Simulation summary

With r²SCAN+U, we obtain for CoNiO12V4 (space group P1) an elastic tensor component C45 of -3.3 GPa, an elastic tensor component C46 of -4.3 GPa and an elastic tensor component C56 of -0.9 GPa. With r²SCAN+rVV10, we obtain for BaSb2 (space group P21/m) an elastic tensor component C44 of 25.4 GPa, an elastic tensor component C55 of 14.2 GPa, an elastic tensor component C66 of 30.8 GPa, an elastic tensor component C15 of -4.0 GPa, an elastic tensor component C25 of 2.8 GPa and an elastic tensor component C35 of -2.7 GPa. With r2SCAN, we obtain for Ag2Ba2In (space group Immm) an elastic tensor component C44 of 14.5 GPa, an elastic tensor component C55 of 14.9 GPa and an elastic tensor component C66 of 18.9 GPa. With r²SCAN+rVV10, we obtain for CuSe2TeY4 (space group P2/m) an elastic tensor component C11 of 115 GPa, an elastic tensor component C12 of 38.8 GPa, an elastic tensor component C13 of 57.8 GPa, an elastic tensor component C22 of 123 GPa, an elastic tensor component C23 of 57.0 GPa and an elastic tensor component C33 of 102 GPa. Calculations on AlCu6Zn2 (space group C2/m) with r2SCAN yield an elastic tensor component C44 of 75.7 GPa, an elastic tensor component C55 of 37.3 GPa, an elastic tensor component C66 of 87.1 GPa, an elastic tensor component C15 of 45.2 GPa, an elastic tensor component C25 of -6.6 GPa and an elastic tensor component C35 of -36.1 GPa. Calculations on Bi2O6RhSc (space group P21/c) with r2SCAN yield an elastic tensor component C44 of 77.3 GPa, an elastic tensor component C55 of 61.8 GPa, an elastic tensor component C66 of 86.2 GPa, an elastic tensor component C15 of -6.4 GPa, an elastic tensor component C25 of -5.1 GPa and an elastic tensor component C35 of 10.2 GPa. With r2SCAN, we obtain for In4N12P6S (space group Cm) an elastic tensor component C46 of 1.3 GPa. With r2SCAN, we obtain for Na4Sn3S8 (space group C2/c) an elastic tensor component C11 of 45.3 GPa, an elastic tensor component C12 of 28.4 GPa, an elastic tensor component C13 of 24.6 GPa, an elastic tensor component C22 of 38.8 GPa, an elastic tensor component C23 of 21.5 GPa and an elastic tensor component C33 of 59.0 GPa.